DFT results

the Fe-Co-Pt-Ni compound Fe$_5$Co$_2$Pt$_2$Ni (P4mm) was studied in r²SCAN, where its lattice parameter a equals 2.765 Å, its unit-cell edge length c equals 16.33 Å, its mass per unit volume equals 11.25 g/cc, its average nearest-neighbour interatomic distance equals 2.521 Å and its minimum interatomic distance equals 2.430 Å.
The neutral point defect H$_\text{i}$ in zirconium titanium molybdenum nitride ZrTi$_2$MoN$_2$ (P2/m) (vs. pure elements, 24 atoms/cell) was studied in MACE-MPA-0 (machine-learned potential), where its energy of formation equals -0.38 eV.
Within r2SCAN-L, In3GaNAs3 (P1) is found to have a near-Fermi-level density of states (DOS, window half-width ≈ 0.4 eV) of 0.098 states/eV per atom.
Within rMS-RPBEl, In3Se4 (Fd-3m) is found to have a formation energy per atom of -0.39 eV/atom.
Within r²SCAN, the (001) face of K$_2$UO$_4$ (potassium monouranate) (I4/mmm) (13.2 Å thick film) is found to have an E$_{surf}$ of 0.23 J m⁻².
The (110) face of sodium lithium rhodium hydride Na$_2$LiRhH$_6$ (Fm-3m) (5.1 Å thick film) was studied in r²SCAN, where its EA equals 1.80 eV.
Within r²SCAN, Ta substituting for Nb in Ti4NbAl11 (P4mm) (1 in 4) is found to have a ΔE$_{sub}$ of 0.25 eV.
The point defect Si$_\text{Al}$ (site 1 of 3) in In-Al compound InAl$_5$ (P4/mmm) (1 out of 20) was studied in r2SCAN+SOC, where its near-Fermi-level density of states (DOS, window half-width ≈ 0.4 eV) equals 0.372 states/eV per atom.